Computed values

GaMgY (P-62m), relaxed using the r2SCAN functional / PBEsol / product ρλ of resistivity and mean free path (constant mean free path, along a): 143 ×10⁻¹⁶ Ω m² / product ρλ of resistivity and mean free path (constant mean free path, along c): 55.2 ×10⁻¹⁶ Ω m² / product ρλ of resistivity and mean free path (constant mean free path, from the conductivity's mean over directions): 93.3 ×10⁻¹⁶ Ω m²
HCl-induced aluminum–oxygen bond cleavage in [Al(OH)3–OSi(OH)3]⁻ (a molecular model of aluminum silicate) in aqueous medium, 3 extra explicit H2O, [preassociated etchant] = 1 M, via initial coordination of the entering group to the metal / ωB97M-V/SMD//B3LYP-D4 (remark: this method missed its lab check; includes the metal's uptake of water; the metal may hold too few waters; forms with a further bridge, which can be much lower, were left out) / Gibbs energy of the reactant complex relative to the separated reactants (25 °C): -35.4 kJ/mol / Gibbs energy of the first transition state relative to the separated reactants (Al-Cl forms and H transfer, 25 °C): 16.7 kJ/mol / Gibbs energy of the intermediate relative to the separated reactants (with the bond whole and a new group other than water on the metal, 25 °C): 3.8 kJ/mol / Gibbs energy of the second transition state relative to the separated reactants (Al-O breaks, 25 °C): 14.2 kJ/mol / Gibbs energy of the product complex relative to the separated reactants (25 °C): -1.2 kJ/mol
amorphous multicomponent oxide with In, Ga and Zn cations in a mole ratio of 3:1:2, O atom (bonded to 1 In and 2 Ga; 3.95 Å from the defect) at interstitial H (charge -1; as H on metal; nearest metals In at 1.8 Å, In at 2.1 Å, Zn at 2.6 Å, Ga at 3.1 Å and In at 3.2 Å) / LAK on r2SCAN geometries (remark: such values missed their lab check; a learned potential made the glass; usually not the lowest form at this charge) / quadrupole coupling C_Q of ¹⁷O: 4.49 MHz
sinoite (disilicon dinitride oxide), Pt on the Si site / r2SCAN (remark: the spin is unsure) / local moment on the Pt atom (charge +1, in its PAW sphere): 0.38 μB / local moment on the Pt atom (charge -1, in its PAW sphere): 0.54 μB / local moment on the Pt atom (charge -3, in its PAW sphere): 0.50 μB
the reaction MoH(EtCp)2* → MoH(EtCp)* + (EtCp)* on Mo(110) / RPBE//rev-vdW-DF2 / activation barrier from the adsorbed reactant: 0.03 eV
4H-SiC(0001), with one H on each top Si atom, after adsorbing 4.1 H per nm², cell area 0.98 nm² / r2SCAN+rVV10 (remark: a rebuilt layer, which a real surface needn't reach; on the hexagonally stacked one of this polytype's two terraces; this method missed its lab check on level shifts) / shift of the vacuum level from the unmodified surface (against the potential deep in the slab): -0.48 eV
SF6 adsorbed on freestanding graphene, molecular adsorbate, areal density 0.77 nm⁻² / r2SCAN+rVV10 / shortest nonbonded distance from adsorbate F to surface C: 3.25 Å / largest change in S-F bond length on adsorption: -0.001 Å
P2(a) → 2 P(a) over Rh(211) / non-spin-polarized r2SCAN+rVV10//rev-vdW-DF2 (remark: the same calculation in rev-vdW-DF2 missed its lab check; these minima needn't be the lowest) / forward barrier from the local minimum just before the transition state: 0.537 eV / reverse barrier from the local minimum just after the transition state: 0.351 eV
bare ruthenium(0001), reaction C6H17N2Si* + NH3 → SiMe2(NMe2)2 + NH2* at a full inhibitor layer of bis(dimethylamino)dimethylsilane (bound by SiMe2(NMe2)2 → SiC6H17N2* + ½ H2; 1.9 per nm²), supercell area of 1.57 nm² / r2SCAN+rVV10 (remark: the reference surface relaxed to a lower form) / zero-point correction to the transition-state energy (relative to the separated reactants): -0.11 eV
atomic Cl adsorbed on amorphous InGaZnO4 with 6.9 OH per nm², coverage 0.86 per nm² / r2SCAN+rVV10 (remark: one small patch, and a learned potential made the glass; the surface is metastable, as it has a lower form) / shortest bond from adsorbate Cl to surface Ga: 2.26 Å / shortest hydrogen bond (O-H···Cl, from the surface's H to the acceptor): 2.53 Å
gas-phase dissociation Ti(iPr)Cl3 → TiCl3 + iPr / PBE0-D3(BJ)//ωB97X-D3(BJ) (remark: not checked against measurements) / bond dissociation energy at 0 K: 1.92 eV
first transition state in the aqueous cleavage of the Si-O bond of Si(CH3)3-OSi(OH)3 (a cluster model of a silylated oxide or low-k film) by HF, 3 further explicit waters, etchant at 1 mol/L, associative path; at this point: Si-F forms and 2 H transfers / B3LYP-D4/C-PCM / Si-O distance (bond to the leaving group): 1.827 Å / magnitude of the imaginary frequency: 303 cm-1 / Si-F distance (forming bond): 2.043 Å / angle between the forming bond and the bond to the leaving group: 170 degrees
bare W(110), F atom (bonded to Hf) of intact adsorbed HfF4, coverage 0.88 per nm² / r2SCAN ΔSCF on r2SCAN+rVV10 geometries (remark: its lab check passed, but had no case like this) / core-level F 1s binding energy (from the Fermi level, calibrated to one measured line): 684.54 eV
[Cd(H2O)7]2+ in water, capped trigonal prismatic, singlet / B3LYP-D4/C-PCM with no outer waters / O-H bond length of the most positive H: 0.971 Å / zero-point energy: 440.9 kJ/mol / harmonic wavenumber of the symmetric stretch of the bonds to Cd: 290 cm-1 / coordination number of Cd: 7
vacuum-separated HfO2 (-101) slab containing 8 cation layers and constructed from the monoclinic structure (space group P21/c), in-plane cell optimized, areas taken as A0 (as cut), no surface passivation / PBEsol on r2SCAN+rVV10 geometries (remark: not checked against measurements) / surface energy (mean of both faces): 1.41 J/m2 / energy relative to the bulk monoclinic (P21/c) phase: 382.0 meV per cation / magnitude of the difference between its faces' vacuum levels: 0.00 eV
amorphous In-Ga-Zn oxide (In:Ga:Zn = 1:1:2), O atom (bonded to 1 Ga and 2 Zn; 3.45 Å from the defect) at interstitial H (charge -1; as a hydroxyl; nearest metals Zn at 2.4 Å, Ga at 2.6 Å, Ga at 2.7 Å, Zn at 3.0 Å and Ga at 3.0 Å) / HSE06 on r2SCAN geometries (remark: such values missed their lab check; a learned potential made the glass; metals trap two of the electrons, and in HSE06 such forms are almost never as stable as charge +1) / quadrupole coupling C_Q of ¹⁷O: 6.03 MHz
P-doped amorphous SiO2 (PSG) with eight Si atoms for every P atom (simulation cell Si32P4O74), one N2 molecule, passing through a ring of 9 Si, 1 P and 10 O at one periodic cell's bottleneck, centred 2.15 Å from the nearest atom of the undisturbed structure, closest contact 2.56 Å between N of the gas and O of the glass / PBE0-D3(BJ) on r2SCAN+rVV10 geometries (remark: not checked against measurements; the glass is a bond-switching model) / barrier to permeation (highest point of the easiest path through the glass, relative to the free gas): 0.85 eV / barrier to diffusion (highest point of the easiest path through the glass, relative to the lowest site): 1.01 eV
monoclinic (P21/c) ZrO2 with Si on 6.25% of the cation sites, clamped to the polar phase's (111) plane at +3% biaxial strain, in its own lowest orientation, one quasi-random Zr30Si2O64 cell / PBEsol (remark: not checked against measurements) / shortest edge of the pseudocubic cell: 4.986 Å / middle edge of the pseudocubic cell: 5.187 Å / longest edge of the pseudocubic cell: 5.291 Å
hexagonal boron nitride, boron–nitrogen divacancy (V_B–V_N), at the measured lattice, charge -1, spin 1/2, about C2v symmetry, nucleus: N with 2 B at 1.39 to 1.40 Å, with the most spin, mean of 2 alike / DD-PBE0 on HSE06 geometries / isotropic ¹⁴N hyperfine coupling a: 111 MHz / axial ¹⁴N hyperfine coupling b (A∥ = a + 2b): 22.2 MHz / net spin on the atom (in its Voronoi cell): 0.448 electrons
aqueous cleavage of the In-O bond of In(OH)2(H2O)-OGa(OH)2(H2O) (a cluster model of an oxide of In, Ga, Zn or Sn, such as IGZO or ITO) by H2O2 (keeping its O-O bond), 3 extra explicit H2O, [etchant] = 1 M, incoming ligand coordinates to the metal first / PBE0-D3(BJ)/SMD//B3LYP-D4 (remark: this method missed its lab check; includes the metal's uptake of water; the metal may hold too few waters; forms with a further bridge, which can be much lower, were left out) / Gibbs energy of the reactant complex relative to the separated reactants (25 °C): -39.3 kJ/mol / Gibbs energy of the first transition state relative to the separated reactants (In-O forms, 25 °C): -23.1 kJ/mol / Gibbs energy of the first intermediate relative to the separated reactants (with the bond whole and a new group other than water on the metal, 25 °C): -33.4 kJ/mol / Gibbs energy of the second transition state relative to the separated reactants (2 H transfers, 25 °C): -23.4 kJ/mol / Gibbs energy of the second intermediate relative to the separated reactants (with the bond whole and a new group other than water on the metal, 25 °C): -36.6 kJ/mol / Gibbs energy of the third transition state relative to the separated reactants (In-O breaks, 25 °C): 1.4 kJ/mol
the gas-phase dissociative ionization e⁻ + BMe2(NHMe) → BMe2⁺ + NHMe + 2 e⁻ / r2SCAN-D4//ωB97X-D3(BJ) (remark: not checked against measurements) / thermochemical threshold energy at 0 K: 11.32 eV
hydroxylated wurtzite ZnO(0001) with 5.6 bridging OH per nm², after replacing 3.7 OH per nm² by F, reaction OH(surface) + HF(g) → F(surface) + H2O(g), cell area 1.08 nm² / rev-vdW-DF2//r2SCAN+rVV10 (remark: not checked against measurements; the polar slab has an unscreened field) / mean reaction energy (from zero up to this coverage): -0.38 eV / mean reaction energy (from 1.9 per nm² up to this coverage): -0.30 eV
α-cristobalite SiO2(101) with 2.4 OSiMe3 and 2.4 OH per nm², recoil ejection of H from the surface, H knocked outward at 0° to the surface normal, no atom higher, 1 H-C bond to the substrate, 1.63 nm² supercell at 0 K / r2SCAN molecular dynamics (remark: not checked against measurements) / threshold recoil energy: 4.89 eV / ratio of the threshold recoil energy to the frozen-atom removal energy: 1.02
gaseous Sb(OEt)2, name: diethoxoantimony / PBE0-D3(BJ)//ωB97X-D3(BJ) (remark: not checked against measurements) / vertical ionization energy: 7.38 eV / adiabatic ionization energy: 6.81 eV / vertical electron affinity: 0.83 eV / adiabatic electron affinity: 1.18 eV / anion vertical detachment energy: 1.31 eV